First-principles data

PBEsol run on Mo (space group Im-3m), solute Ge on the (110) surface, unreconstructed, with the step along [1-11], on the vicinal (5 4 -1) surface with terraces 11.5 Å wide, one Ge per 8.1 Å of step, with Ge as an adatom on the terrace (remark: converged only to about 0.04 eV) finished: work function minus that of the bare surface = 0.04 eV
PBEsol run on nickel monoaluminide (space group Pm-3m), adsorbed atomic Cl on the (110) surface, bulk-terminated (5 4 -1) vicinal surface with [1-11] steps and 10.5 Å wide terraces, Cl in a step site with 9.9 Å of step per Cl, coordinated to 1 Al and 1 Ni of the step edge (remark: converged only to about 0.04 eV) finished: Δφ relative to the clean surface, minimum of its 2 distinct values = 0.10 eV, ΔWF from the clean surface, higher of its 2 distinct values = 0.14 eV